{"compound": "tristrontium aluminate(21-34)", "space_group": "#155", "method": "r2SCAN", "remark": "may be polar", "E_surf [J/m²]": 1.2}